Au2SiS3 [P-1]
functional: r2SCAN
volume per atom: 27.4 A^3/atom

MgMoS4 [P-42m]
functional: vdW-DF3-opt2
volume per atom: 25.4 A^3/atom

Y2AcS4 [Cmcm]
functional: r2SCAN
volume per atom: 24.8 A^3/atom

Hg3Cd7F20 [C2/m]
functional: r2SCAN+rVV10
volume per atom: 13.2 A^3/atom

WAlSi [P4/nmm]
functional: r2SCAN
volume per atom: 14.3 A^3/atom

LaInBi [P4/nmm]
functional: r2SCAN+rVV10
volume per atom: 32.3 A^3/atom

TaWFeCoGeSi [Pmm2]
functional: r2SCAN
volume per atom: 14.6 A^3/atom

Pt11Ge6 [P-4m2]
functional: r2SCAN
volume per atom: 17.2 A^3/atom